DFT results

crystal & system & functional & remark & log10(k/s⁻¹) from the adsorbed state at 250 °C \\
\hline
amorphous HfO2 with 6.7 OH per nm² & reaction O-[C4H12NSi]* + Hf(NEtMe)4 → O-Hf(NEtMe)3* + [C4H12NSi]NEtMe (Hf(NEtMe)4 = tetrakis(ethylmethylamido)hafnium) at a full inhibitor layer of bis(dimethylamino)dimethylsilane (bound by SiMe2(NMe2)2 + H* → SiC4H12N* + C2H7N; 1.7 per nm²), 1.19 nm² cell, gas at 10 Pa & transition-state theory on optB88-vdW//r²SCAN+rVV10 & not checked against measurements; a higher saddle may lie on the way; from a constrained structure, not a true saddle; one patch of a glass that a learned potential made; other bonds change too; the true top may be higher; with estimated vibrations & -7.2 \\